{"compound": "Ti3MoSi4", "space_group": "Pmmm, orthorhombic", "system": "neutral molybdenum vacancy (VMo), relative to the pure elements, supercell of 32 atoms", "method": "HSE06", "remark": "doubtful: it includes the strain energy of another functional's geometry", "ΔE_f [eV]": 1.43}
{"compound": "In4NAs2Sb", "space_group": "R3m, rhombohedral", "system": "neutral indium vacancy (VIn) (next to 3 As and 1 Sb), relative to the pure elements, supercell of 32 atoms", "method": "MACE-MPA-0 (machine-learned potential)", "ΔE_f [eV]": 1.67}
{"compound": "PdAu3Al", "space_group": "C2/m, monoclinic", "system": "neutral palladium antisite on the gold site (PdAu) (next to 1 Al, 7 Au and 4 Pd), relative to the pure elements, supercell of 30 atoms", "method": "PET-OMAD-S (machine-learned potential)", "ΔE_f [eV]": -0.25}
{"compound": "Mg3Y3PtCuAl", "space_group": "P3, trigonal", "system": "neutral aluminum antisite on the magnesium site (AlMg), relative to the pure elements, supercell of 27 atoms", "method": "HSE06", "remark": "doubtful: it includes the strain energy of another functional's geometry", "ΔE_f [eV]": -0.75}